Computed values

ordered MgSn₀.₅Si₀.₅N₂ (space group Aem2) / PBEsol / configurational energy (I4̄ ordering taken as zero) 41.09 meV per atom
PtNiSi₂ (space group Pmc2₁) / PBE / density of states within about 0.2 eV of the Fermi energy 0.247 states/eV per atom
PbFCl-type zirconium oxysulfide, biaxially strained by -3.6% in the (110) plane / LDA / mh* (harmonic average over directions) 0.494 m0
wurtzite cadmium selenide, under uniaxial strain of +1.5% in the [0001] direction / PBEsol / E_strain 1.100 meV per atom / uniaxial stress (tension positive) 0.913 GPa
MoTi₃Si₄ (space group Pmmm) / optB88-vdW (remark: doubtful: it includes the strain energy of another functional's geometry) / formation energy per atom -0.34 eV atom⁻¹
barium monoferrite (BaFe₂S₄) (space group I4/m), biaxially strained by +2.4% in the (001) plane / AM05 / magnetization M 0.00 Bohr magnetons per atom
manganese phosphorus triselenide (MnPSe₃) (space group C2/m) / rev-vdW-DF2 / cell volume per atom 23.2 Å^3/atom
L12 TaIr3 (space group Pm-3m) / PBEsol / density of states within about 0.2 eV of the Fermi energy 0.357 states/eV per atom / mean Fermi velocity ⟨vF⟩ 6.164 10⁵ m/s
NaY₃S₃TeSe (space group P6̄) / revPBE (remark: doubtful) / electron effective mass 1.14 m0
Pd₂Au (space group Immm), strained +6.75% in shear between [100] and [010] / PBEsol+SOC / density of states within about 0.2 eV of the Fermi energy 1.241 states/eV per atom
SnGePb (space group Imm2) / PBEsol / density of states within about 0.2 eV of the Fermi energy 0.143 states/eV per atom
PbTiO3 (space group R3m), on the lattice of BaTiO3 / PBEsol / ε(0) 193.5 [experimental value: unstrained PbTiO3 (P4mm): static permittivity 200 (ceramic, approximate)]
LiPd₂Sn (space group Fm3̄m) / MACE-MPA-0 (machine-learned potential) / G_VRH 28.65 GPa / Hill Young's modulus EH 78.01 GPa / C11 105.6 GPa / C12 87.72 GPa / C44 59.18 GPa / Hill-averaged Poisson ratio 0.361
wurtzite BP (space group P63mc) / PBE / θD from the mean sound velocity 1066 K [experimental value: BP (F-43m): Debye temperature 985 K]
molybdenum diselenide (MoSe₂), atomically thin sheet, using the MoS₂ cell parameters / HSE06 / theoretical band gap 1.94 eV
GeSi₂O₆ (space group C2), biaxially strained by +0.5% in the (001) plane / rigid-ion Morse (force field) / E_strain 0.153 meV per atom / average in-plane stress (σxx + σyy)/2 (tensile > 0) 0.369 GPa
NaCl-type thulium nitride / PW91 / density of states within about 0.2 eV of the Fermi energy 5.092 states/eV per atom / mean Fermi velocity ⟨vF⟩ 0.577 10⁵ m/s / spin polarization near EF -95.25 % / maximum local spin moment 1.697 Bohr magnetons
Ga2Al2P3Sb (space group Pm) / LDA / frequency of the lowest Γ-point optical mode (negative values denote imaginary frequencies) 64.29 1/cm
ordered GeS₀.₅Te₀.₅ (space group R3̄m) / PET-OMAD-S (machine-learned potential) / C44 59.70 GPa / Hill-averaged Poisson ratio 0.225 / longitudinal sound velocity vl (polycrystalline) 4.538 km/s / polycrystalline transverse sound velocity 2.704 km/s / θD from the mean sound velocity 316.6 K
calcium selenogallate (CaGa₂Se₄) (space group I4̄) / PET-OMAD-S (machine-learned potential) / G_VRH 13.69 GPa / Hill Young's modulus EH 35.08 GPa / C11 66.89 GPa / C12 18.45 GPa / C13 20.01 GPa / C33 23.43 GPa
scandium niobate (ScNbO₄) (space group P4̄m2), under 20 GPa / SevenNet-0 (machine-learned potential) (remark: doubtful) / cell volume per atom 9.7 Å^3/atom
ordered In₀.₄Ga₀.₆Sb (space group I4̄m2) / PET-OMat-S+D3(BJ) (machine-learned potential) / formation energy per atom -0.05 eV atom⁻¹
ordered Mg₀.₅Zn₀.₅Se (space group P3m1) / PET-OMat-S+D3(BJ) (machine-learned potential) / G_VRH 19.25 GPa / Hill Young's modulus EH 51.74 GPa / C11 82.56 GPa / C12 44.56 GPa / C13 36.68 GPa / C33 96.48 GPa
SnHg₃Se₃Te (space group P4mm) / rev-vdW-DF2 / density of states within about 0.2 eV of the Fermi energy 0.366 states/eV per atom